Computed values

PBE predicts that Ru (101̄2) twin boundary doped with two B atoms has a boundary energy σGB of -0.445 J/m², a work of separation (WoS) of 5.05 J/m², an embrittlement potency of 0.397 eV per solute and an E_seg of the least bound solute of -1.89 eV.

r2SCAN gives ScMg₃ (P3̄m1) a mass per unit volume of 2.09 g/cm³, an E_compound − E_competing phases of 33 meV/atom, an atomization energy per atom of 2.29 eV atom⁻¹ and a DOS at the Fermi level of 0.53 per eV per atom.